Computed values

r2SCAN+rVV10, with faces that a learned potential relaxed and DFT didn't gives MoZn in Amm2 a formation energy of a 5 nm particle, from slabs that a learned potential relaxed and DFT didn't of 0.281 eV per atom.

r2SCAN meta-GGA predicts that Ni3Pd in C2/m has a formation energy of 0.0 eV per atom.